Computed values

Task: estimate the r2SCAN+rVV10 result for EtCOOH adsorbed on bare W(110) (non-dissociative adsorption, θ = 0.88 nm⁻²).
Answer: min. d(O–W), adsorbate O to surface W 2.11 Å, min. d(C–W), adsorbate C to surface W 2.20 Å and largest Δr(C–O) upon adsorption 0.246 Å